First-principles data

According to HSE06, interstitial O near the a-HfO₂/a-In₂O₃ interface (at a depth of 5.0 Å in amorphous In₂O₃ from interface 2, bonded to 2 In + 1 O for q = +2 and to 3 In for q = -2) (remark: one site in one model; a metastable level; the glass itself may hold the carrier; includes a wider rearrangement of the stack; the defect moves or rebonds away from this site; not converged with the cell's size; its depth differs with its charge; this method missed its lab check; includes rebonding) has a vertical CTL (+1 → 0) referenced to the VBM of a-In₂O₃ of 3.17 eV, a reorganisation energy released in charge state 0 after vertical charge transition from +1 of 2.33 eV and a configuration-coordinate difference ΔQ between the +1 and 0 charge states of 42.2 amu^½ Å.